| compound | symmetry | system | theory | remark | result |
|---|---|---|---|---|---|
| one Ga atom on free-standing monolayer 1H-MoS2 with Nb in place of one Mo | - | where it lands | r2SCAN+rVV10 | this method missed its lab check | vertical distance from the sheet midplane 3.40 Å |
| [TaF$_2$(OH)$_4$]⁻ in aqueous solution | - | singlet with an octahedral ligand arrangement | B3LYP-D4/C-PCM with no outer waters | - | d$_{min}$(Ta–F) 1.972 Å; max. Ta-F bond distance 1.983 Å; shortest distance from Ta to a coordinated hydroxide oxygen 1.960 Å; longest Ta–OH bond 1.994 Å |
| β-silicon nitride | P6$_3$/m, No. 176 | oxygen substituting for nitrogen, 2c site, 3-fold coordinated by silicon, average site–Si distance 1.73 Å | r2SCAN with HSE06 band edges | this method missed its lab check | upper limit of the stable charge-state range 1 e; minimum stable charge q$_{min}$ -1 e |
| Ru_2/1T-SnS$_2$ (monolayer) | - | minimum-energy configuration found, non-reacted with the surface | GGA-PBEsol | the same calculation in r2SCAN+rVV10 missed its lab check; a much lower form may have been missed; rests on an intact structure that is metastable against reacting with the surface; a cluster fell apart in this method; its magnetic state differs between methods | energy gain per atom on clustering of isolated adatoms (positive if clustering is favourable) -1.20 eV; energy required to detach a single atom from the cluster onto the bare surface as an isolated adatom -2.40 eV; excess energy per atom relative to the bulk metal 2.81 eV; E$_{bind}$ per atom, free-atom reference (positive = stable) 4.96 eV |